Computed values

Within LDA, antimony substituting for manganese (Sb_Mn) in GeIn2MnO6 in R3, no. 146 (1 out of 4) (remark: doubtful: it includes the strain energy of another functional's geometry) is found to have a substitution energy of 3.12 eV.

AlPtRuTi in P4mm, no. 99 was studied in PBEsol, where its bulk modulus equals 217 GPa.

Within r2SCAN, iridium substituting for cobalt (Ir_Co) in Co4PtTi in F-43m, no. 216 (1 out of 16) (remark: doubtful) is found to have a lattice constant a of 6.709 Å, a mean distance from the doped site to its 6 nearest neighbours of 2.451 Å and a change in volume per atom of 1.986 %.

AlGe4La2Zn3 in P-4m2, no. 115 was studied in PBEsol (remark: doubtful), where its density of states within about 0.4 eV of the Fermi level equals 0.369 states/eV per atom.

Within PBEsol, the FeZn4Zr5 (110) surface in P4/mmm, no. 123 (9.2-Å-thick slab) is found to have a surface energy of 1.86 J/m².

A 2D sheet of ordered HfS1.5Se0.5 in Pm, no. 6 (1-layer slab) was studied in r2SCAN+D3(BJ), where its ionization energy equals 6.36 eV.

A neutral gallium antisite on the arsenic site (Ga_As) (site 5 of 6) in Al4As6GaIn in Pm, no. 6 (24 atoms per supercell) was studied in r2SCAN+D4 (remark: doubtful), where its net spin moment of the cell equals 0.222 μB and its largest spin moment on one atom equals 0.034 μB.

Within TASK, a (100) thin film of CdK2SiTe4 (thickness: approx. 13 Å, indexing: ordered cell, substitution: Se for outermost Te) is found to have an ionization energy of 5.39 eV.